Computed values

Formula & Symmetry & Theory & Result \\
\hline
Cl$_{2}$F$_{2}$Fe & Cmmm & DFT-HSE06 & theoretical band gap 1.8 eV \\
K2Sc2Sb2O & I4/mmm & r2SCAN+rVV10 & states at the Fermi level 0.016 per eV per atom \\